DFT results

Compound; Symmetry; Case; expt.; Theory; Remark; Result
FeCo9Pt2 intermetallic; P3m1; +3% biaxial strain in (11-20), no Poisson relaxation; -; DFT (PBEsol); -; "mean NN distance 2.484 Å; shortest bond length from Fe to its first coordination sphere 2.531 Å; distance from Fe to its farthest first-shell neighbor 2.730 Å"
sodium uranate(V) (NaUO3); Pm-3m; -; -; SevenNet-l3i5 (machine-learned potential); -; "polycrystalline longitudinal elastic wave velocity vl 5.380 km/s; speed of sound (shear waves, polycrystal) 2.819 km/s; θD from elastic constants 374.5 K"
titanium platinum silicide (TiPtSi); P-62m; -; -; vdW-DF-cx; doubtful: it includes the strain energy of another functional's geometry; formation enthalpy -0.99 eV/atom
AgGaS2; R-3m; -; AgGaS2 (chalcopyrite, I-42d): band gap 2.7 eV (298 K); GW (G₀W₀@r2SCAN); -; calculated minimum direct energy gap 2.457 eV
MgSc2Ru intermetallic; P4/mmm; -; -; HSE06 hybrid DFT; -; V/N 20.2 Å3/atom
magnesium lead zinc telluride (Mg2PbZnTe4); Cm; with the lattice vectors of Mg2CdZnTe4; -; GW (G₀W₀@HSE06); -; calculated band gap 1.28 eV
VCrIr10; Imm2; -; -; PET-OMat-S (machine-learned potential); -; bulk modulus B0 328 GPa
CuAg2Sn4 intermetallic; C2/m; -; -; HSE06 hybrid DFT; -; V/N 22.2 Å3/atom
magnesium tin oxide (Mg2Sn3O8); C2/m; -; -; HSE06 hybrid DFT; -; calculated band gap 4.23 eV
Ti4CoCu3 intermetallic; I4mm; -; -; DFT (PBEsol); -; V/N 13.6 Å3/atom
strontium yttrium oxide (Sr2YO3); P-3m1; P-3m1 ordering, 17% unlike pairs; -; r2SCAN meta-GGA; -; "theoretical density 5.454 g cm⁻³; mean NN distance 2.487 Å; lattice parameter a 3.540 Å; c-axis lattice parameter 17.52 Å"
lanthanum copper germanide (La3Cu2Ge4); C2/m; uniaxial ε_[100] = +2.4%, ε⊥ = 0; -; MACE-MPA-0 (machine-learned potential); -; "energy difference ΔE with respect to the unstrained lattice 4.518 meV atom⁻¹; uniaxial stress (+ tensile, − compressive) 2.577 GPa"
TiTa4Fe5 intermetallic; P4/mmm; -; -; DFT (PBEsol); -; "lattice parameter a 3.005 Å; c-axis lattice parameter 15.07 Å; theoretical density 12.82 g cm⁻³; mean NN distance 2.600 Å; shortest bond length from Fe to its first coordination sphere 2.573 Å; distance from Fe to its farthest first-shell neighbor 3.020 Å"
TiNiPb intermetallic; Cmcm; -; -; DFT (PBEsol); doubtful: the average over energy may be far from the value at the Fermi level itself, and can even change the other way; mean density of states in a window of roughly ±0.4 eV centred on EF 0.892 states/eV per atom
lithium chromium hydride (Li3CrH6); C2/m; -; -; PET-OMat-S (machine-learned potential); -; bulk modulus B0 43 GPa
Zn4SSe3; Pmn21; -; -; PET-OMat-S (machine-learned potential); -; V/N 22.7 Å3/atom